{"formula": "β-Ga2O3 (C2/m) with Re on 8.33% of the Ga sites (3.2×10²¹ cm⁻³)", "case": "periodic array of neutral dopants, site beside 6 O, at the undoped r2SCAN lattice, no spin-orbit coupling", "xc": "LAK on r²SCAN geometries", "remark": "the same calculation in HSE06 missed its lab check; dopant states pin the Fermi level, so the carrier count is an estimate", "rigid-band optical effective mass of the undoped host along the a axis at the same electron density [m_0]": 0.355, "optical effective mass along b of the undoped host in the rigid-band approximation at the same electron concentration [m_0]": 0.352, "conductivity effective mass normal to a and b for the undoped host with rigid bands filled to the same electron concentration [m_0]": 0.343}
{"formula": "MgZnO2 (Pmc2₁) with Al replacing 3.12% of the Mg atoms, a dopant density of 6.6×10²⁰ cm⁻³", "case": "ordered alloy, periodic array of neutral dopants, at the undoped r2SCAN lattice, no spin-orbit coupling", "xc": "r2SCAN", "remark": "the same calculation in HSE06 missed its lab check", "rigid-band optical effective mass of the undoped host along the a axis at the same electron density [m_0]": 0.429, "optical effective mass along b of the undoped host in the rigid-band approximation at the same electron concentration [m_0]": 0.448, "m_opt,∥c (undoped host, RBA, matched electron concentration) [m_0]": 0.439}
{"formula": "MgZnO2 (Pmc21) with In on 12.5% of the Mg sites (2.6×10²¹ cm⁻³)", "case": "ordered alloy, periodic array of neutral dopants, at the undoped r2SCAN lattice, no spin-orbit coupling", "xc": "LAK on r²SCAN geometries", "remark": "the same calculation in HSE06 missed its lab check", "rigid-band optical effective mass of the undoped host along the a axis at the same electron density [m_0]": 0.587, "optical effective mass along b of the undoped host in the rigid-band approximation at the same electron concentration [m_0]": 0.606, "m_opt,∥c (undoped host, RBA, matched electron concentration) [m_0]": 0.596}
{"formula": "MgZnO2, Pmc2₁ phase, with 6.25% of Zn replaced by Si (1.3 × 10^21 cm^-3)", "case": "ordered alloy, periodic array of neutral dopants, at the undoped r2SCAN lattice, no spin-orbit coupling", "xc": "TASK on r²SCAN geometries", "remark": "the same calculation in HSE06 missed its lab check", "rigid-band optical effective mass of the undoped host along the a axis at the same electron density [m_0]": 0.585, "optical effective mass along b of the undoped host in the rigid-band approximation at the same electron concentration [m_0]": 0.621, "m_opt,∥c (undoped host, RBA, matched electron concentration) [m_0]": 0.593}